Task: estimate the r²SCAN result for SrPbTi2O6 (P4/mmm) (under biaxial strain of +1.5% in the (001) plane, other dimensions fixed).
Answer: energy relative to the unstrained cell 6.769 meV/atom and mean in-plane stress, positive in tension 6.205 GPa

Task: estimate the PBEsol+D3(BJ) result for InAlN2 (I-42d) (+3.6% biaxial strain in the (001) plane).
Answer: energy relative to the unstrained cell 17.53 meV/atom and mean in-plane stress, positive in tension 6.035 GPa

Q: What does SevenNet-l3i5 (machine-learned potential) give for TiCrC2 (R-3m) (under biaxial strain of +1.6% in the (11-20) plane, other dimensions fixed)?
A: The energy relative to the unstrained cell is 8.129 meV/atom and the mean in-plane stress, positive in tension is 8.508 GPa.

Q: What does PET-MAD-S 1.6 (machine-learned potential) give for rutile TiO2 (under biaxial strain of +3% in the (110) plane, other dimensions fixed)?
A: The energy relative to the unstrained cell is 33.09 meV/atom and the mean in-plane stress, positive in tension is 16.02 GPa.